1. SnNaCsF<sub>6</sub> (No. 149): r²SCAN per-atom electron population of the occupied Cs(5p) states 6.0, centre of gravity of the occupied Cs 5p states with respect to the top of the valence band -3.53 eV, per-atom electron population of the occupied Sn(5s) states 0.5, centre of gravity of the occupied Sn 5s states with respect to the top of the valence band -4.79 eV, per-atom electron population of the occupied Sn(5p) states 0.7, centre of gravity of the occupied Sn 5p states with respect to the top of the valence band -2.36 eV